Calculated properties

Calculations on the Ru(CO)₂(NH₃)⁻ + CO⁺ ion-pair channel of gas-phase Ru(CO)₃(NH₃) under electron impact with CCSD(T)//ωB97X-D3(BJ) (remark: not checked against measurements; some of this molecule's thresholds have a large triples correction) yield a 0 K thermochemical limit for the reaction of 14.90 eV.
With r²SCAN-D4//ωB97X-D3(BJ), we obtain for the gas-phase dissociative ionization e⁻ + PMe2(OiPr) → PMe(OiPr)⁺ + CH3 + 2 e⁻ (remark: not checked against measurements) a 0 K thermochemical limit for the reaction of 9.72 eV.